compound	system	theory	remark	outward kinetic energy left to the HfO2 once it has escaped (estimated after a recoil of 28.91 eV) [eV]
pristine monoclinic HfO2(-111)	recoil ejection of Hf from the surface, kick 25° from the outward normal at a random open azimuth to the Hf atom, which has 6 Hf-O bonds to the surface and lies 0.91 Å below the highest atom, 1.31 nm² cell at 0 K	r2SCAN molecular dynamics	not checked against measurements; may be off, as the trajectory didn't conserve energy well	0.25